Computed values

tetragonal Li3PS4 (lithium thiophosphate) in No. 121 was studied in DFT-r2SCAN, where its computed lowest direct bandgap equals 3.308 eV.

orthorhombic copper indium aluminum selenide Cu2InAlSe4 in No. 39 was studied in PET-OMat-S (machine-learned potential), where its K0 equals 56 GPa.

Within PET-MAD-S 1.6 (machine-learned potential), orthorhombic intermetallic HfTaZr in No. 74 is found to have a θD^el of 229.2 K.

PbMgLa2O5 in Immm was studied in rSCAN, where its cell volume per atom equals 15.0 Å3/atom.

Within DFT-HSE06, tetragonal magnesium cadmium telluride MgCd3Te4 in No. 121 ((110) in-plane biaxial strain of -1.5%) is found to have an effective mass of electrons of 0.13 mₑ.

Within DFT (LDA), OsS2Br12 in C2/m is found to have a maximum local spin moment of 1.257 μ_B.

Within DFT-HSE06, γ-Ta2Ba4O9 in No. 176 (uniaxial strain ε = +2.4% along [1-100]) is found to have an average Poisson strain of -0.851 %.

Within DFT-r2SCAN, cubic intermetallic MnTl12 in No. 204 is found to have an optical reflectance for 589 nm light of 78.63 %, a n at 589 nm of 1.724, an imaginary refractive index (589 nm) of 4.986, a n at 193 nm of 0.590 and an imaginary refractive index (193 nm) of 1.639.

Within DFT-HSE06, hexagonal zirconium iron antimonide ZrFeSb in No. 186 (remark: doubtful: it includes the strain energy of another functional's geometry) is found to have a formation energy from the elements of -0.39 eV per atom.

Within DFT-PBEsol, MgMn3Te4 in P-43m (remark: not the ground state) is found to have a cell volume per atom of 31.3 Å3/atom.

Within DFT-PBEsol, rhombohedral cesium potassium antimonide Cs3K3Sb2 in No. 166 is found to have a formation energy from the elements of -0.25 eV per atom.

Within MS-PBEl, trigonal GeSi3 in No. 156 is found to have a computed lowest direct bandgap of 1.228 eV.